With PET-MAD, on structures that it relaxed and DFT didn't, we obtain for Ru₃GaGe₂ (131) [Cmmm] (remark: on (131), C next to Ga and Ru, O to Ge and Ru) a CO dissociation final-state energy E_FS (adjacent fragments, ML potential energies and geometries) of 0.36 eV.